Computed values

compound & space group & case & method & distance between the Be-N neighbours that the load stretches most (at 17.5% shear strain) [Å] & distance between the Be-N neighbours that the load stretches most (at 21% shear strain) [Å] & distance between the Be-N neighbours that the load stretches most (at 23.2% shear strain) [Å] & distance between the Be-N neighbours that the load stretches most (at 24.5% shear strain) [Å] & distance between the Be-N neighbours that the load stretches most (at 26.2% shear strain) [Å] & distance between the Be-N neighbours that the load stretches most (at 28% shear strain) [Å] \\
\hline
aluminum nitride (AlN) & P6₃mc & ordered Be-for-Al substitution (1 per 8 Al sites), B4 parent lattice, cell formula Al₇BeN₈, cell symmetry P3m1, total charge 0, shear plane (10-10), shear direction [-12-10], all other stresses zero & r²SCAN & 2.007 & 2.083 & 2.153 & 2.183 & 2.245 & 2.301 \\